Simulation summary

- solid Mn(C4H11NO)(acac)2 (C4H11NO has SMILES CN(C)CCO), molecular crystal, space group P-1, 2 formula units per primitive cell: PBE0-D4//rev-vdW-DF2 (remark: the same calculation in rev-vdW-DF2 missed its lab check on differences between like compounds; melting and decomposition are ignored; this method overstates metal-organics' vapor pressures, on average over tenfold) base-10 logarithm of the vapor pressure in Pa at 25 °C -5.1, base-10 logarithm of the vapor pressure in Pa at 125 °C 1.0, base-10 logarithm of the vapor pressure in Pa at 175 °C 3.0, base-10 logarithm of the vapor pressure in Pa at 225 °C 4.6, T_sub at a vapor pressure of 1 Torr 424 K
- solid Cr(C12H18)(CO)3 (C12H18 has SMILES Cc1c(C)c(C)c(C)c(C)c1C), molecular crystal, space group Pbca, 8 formula units per primitive cell: rev-vdW-DF2 (remark: this method missed its lab check on differences between like compounds; melting and decomposition are ignored; this method overstates metal-organics' vapor pressures, on average over tenfold; this functional's sublimation energies depend on the pseudopotentials) base-10 logarithm of the vapor pressure in Pa at 25 °C -4.8, base-10 logarithm of the vapor pressure in Pa at 125 °C 0.5, base-10 logarithm of the vapor pressure in Pa at 175 °C 2.3, base-10 logarithm of the vapor pressure in Pa at 225 °C 3.6, T_sub at a vapor pressure of 1 Torr 444 K
- solid Re(C7H11)(CO)3 (C7H11 has SMILES C=C(C)[CH-]C(=C)C), molecular crystal, space group P21/m, 2 formula units per primitive cell, hypothetical packing copied from the Mn analogue: PBE0-D4//rev-vdW-DF2 (remark: the same calculation in rev-vdW-DF2 missed its lab check on differences between like compounds; melting and decomposition are ignored; this method overstates metal-organics' vapor pressures, on average over tenfold) base-10 logarithm of the vapor pressure in Pa at 25 °C 1.3, base-10 logarithm of the vapor pressure in Pa at 75 °C 3.3, base-10 logarithm of the vapor pressure in Pa at 125 °C 4.9, T_sub at a vapor pressure of 1 Torr 317 K
- solid Mg(C2H12B2N)2(thf) (C2H12B2N has SMILES [BH3-][N+]([BH3-])(C)C), molecular crystal, space group Cc, 2 formula units per primitive cell: r2SCAN-D4//rev-vdW-DF2 (remark: the same calculation in rev-vdW-DF2 missed its lab check on differences between like compounds; melting and decomposition are ignored; this method overstates metal-organics' vapor pressures, on average over tenfold) base-10 logarithm of the vapor pressure in Pa at 25 °C -0.6, base-10 logarithm of the vapor pressure in Pa at 100 °C 2.9, base-10 logarithm of the vapor pressure in Pa at 150 °C 4.5, base-10 logarithm of the vapor pressure in Pa at 200 °C 5.8, T_sub at a vapor pressure of 1 Torr 353 K
- solid Ga(C8H14NO)(NMe2)2 (C8H14NO has SMILES CC([O-])=CC(C)=NC(C)C), molecular crystal, space group P21/c, 4 formula units per primitive cell: rev-vdW-DF2 (remark: this method missed its lab check on differences between like compounds; melting and decomposition are ignored; this method overstates metal-organics' vapor pressures, on average over tenfold; this functional's sublimation energies depend on the pseudopotentials) base-10 logarithm of the vapor pressure in Pa at 25 °C -1.6, base-10 logarithm of the vapor pressure in Pa at 50 °C -0.1, base-10 logarithm of the vapor pressure in Pa at 100 °C 2.5, base-10 logarithm of the vapor pressure in Pa at 150 °C 4.4, T_sub at a vapor pressure of 1 Torr 366 K
- solid Cu(C7H11N2)(C6H12) (C7H11N2 has SMILES CC([NH-])=CC1=NCCC1, C6H12 has SMILES C=CC(C)(C)C), molecular crystal, space group P212121, 4 formula units per primitive cell: r2SCAN-D4//rev-vdW-DF2 (remark: the same calculation in rev-vdW-DF2 missed its lab check on differences between like compounds; melting and decomposition are ignored; this method overstates metal-organics' vapor pressures, on average over tenfold) base-10 logarithm of the vapor pressure in Pa at 25 °C -0.9, base-10 logarithm of the vapor pressure in Pa at 75 °C 1.7, base-10 logarithm of the vapor pressure in Pa at 125 °C 3.6, base-10 logarithm of the vapor pressure in Pa at 175 °C 5.0, T_sub at a vapor pressure of 1 Torr 359 K
- solid Hf(C11H19O2)4 (C11H19O2 has SMILES CC(C)C(=O)C=C([O-])CC(C)(C)C), molecular crystal, space group C2/c, 2 formula units per primitive cell: r2SCAN-D4//rev-vdW-DF2 (remark: the same calculation in rev-vdW-DF2 missed its lab check on differences between like compounds; melting and decomposition are ignored; this method overstates metal-organics' vapor pressures, on average over tenfold; a very soft mode may overstate the entropy and pressure) base-10 logarithm of the vapor pressure in Pa at 25 °C -7.5
- solid In(C4H10NO)(Me)2 (C4H10NO has SMILES CNCCC[O-]), molecular crystal, space group P21, 2 formula units per primitive cell, hypothetical packing copied from the Ga analogue: r2SCAN+rVV10//rev-vdW-DF2 (remark: the same calculation in rev-vdW-DF2 missed its lab check on differences between like compounds; melting and decomposition are ignored; the real compound may be bridged, and far less volatile) base-10 logarithm of the vapor pressure in Pa at 100 °C -0.4